formula & symmetry & system & theory & remark & result \\
\hline
ordered BaS$_{0.2}$Se$_{0.8}$ & Immm, #71 & - & MACE-MPA-0 (machine-learned potential) & without LO-TO splitting & highest zone-center phonon 191 cm-1 \\
Sc2HfIr9 & P4/mmm & neutral O interstitial, 24-atom cell, from the pure elements & r²SCAN & - & formation energy -0.31 eV \\
Bi$_2$InFeO$_6$ & R3, #146 & neutral O vacancy (4-fold site), 30-atom cell & PBEsol & - & theoretical gap between filled and empty levels 0.086 eV \\
MgMoPt$_6$ & P4/mmm, #123 & Cd substitutional on Mg, 1 in 4 & r²SCAN & - & lattice constant a 3.940 Å; lattice constant c 7.892 Å; mean distance from the doped site to its 12 nearest neighbours 2.844 Å; change in volume per atom 0.687 % \\